We ran r²SCAN+rVV10 on polar orthorhombic (Pca21) Hf0.5Zr0.5O2 with B on 6.25% of the cation sites and compensating vacancies on 1.56% of the O sites (stress-free, one quasi-random Hf15Zr15B2O63 cell, uniform polarization reversal with oxygen crossing the cation planes, through Pbcm) and found that its mean displacement of the anion sublattice relative to the cation sublattice is 0.788 Å and its average dynamical charge per anion along the switching path is -2.02 e.

When Ni in place of one Pt atom 4.0 Å below the Si-terminated PtSi(011) surface (axes b < a < c) is calculated with rev-vdW-DF2, the height of the nickel atom over the uppermost atoms of the pristine surface is -3.99 Å, the off-center displacement of Ni is 0.04 Å, the distance from the nickel atom to its nearest silicon neighbor is 2.32 Å, the distance from the nickel atom to its nearest platinum neighbor is 2.82 Å, the q$_{Bader}$(Ni) is -0.24 e and the maximum displacement of the host atoms is 0.14 Å.